AuMgP [P63/mmc]
functional: DFT-LDA
formation energy per atom: -0.28 eV per atom